| Compound | Symmetry | System | Theory | Remark | Result |
|---|---|---|---|---|---|
| ordered SnSSe₀.₅Te₀.₅ | P3m1 | - | vdW-DF3-opt1 | - | near-Fermi-level density of states (DOS, window half-width ≈ 0.2 eV) 0.289 states/eV per atom |
| YNiSi2 | R-3m | - | r2SCAN+rVV10 | - | near-Fermi-level density of states (DOS, window half-width ≈ 0.2 eV) 0.296 states/eV per atom; mean magnitude of the group velocity on the Fermi surface 6.515 10⁵ m/s; direction-averaged ωp 4.659 eV; in-plane Drude plasma frequency 4.819 eV; ħω_p,c 4.321 eV; direction-averaged ρλ 15.70 10⁻¹⁶ Ω m² |
| Cu₂AgI₄ | P4̄2m | biaxially strained by -1.2% in the (001) plane | HSE06 | doubtful: the k-mesh, or the interpolation on it, may be too coarse | near-Fermi-level density of states (DOS, window half-width ≈ 0.2 eV) 0.706 states/eV per atom |
| ScSb | P6₃/mmc | - | r²SCAN | - | near-Fermi-level density of states (DOS, window half-width ≈ 0.2 eV) 0.189 states/eV per atom; mean magnitude of the group velocity on the Fermi surface 4.916 10⁵ m/s; direction-averaged ωp 2.234 eV; in-plane Drude plasma frequency 2.361 eV; direction-averaged ρλ 56.95 10⁻¹⁶ Ω m²; bulk resistivity × MFP, basal plane 50.93 10⁻¹⁶ Ω m² |